DFT results

Calculations on Sb on the Ge site in W₂GeSi₃ [P2/m, monoclinic] (substituted fraction x = 1/4) with LAK yield a DOS within ~0.4 eV of E_F of 0.158 states/eV per atom.